Calculated properties

| Formula | Symmetry | Method | Electronic DOS in a window of about ±0.2 eV centered on the Fermi energy [states/eV per atom] |
|---|---|---|---|
| Ti3Co3PbSi2 | P-62m | PBEsol | 0.762 |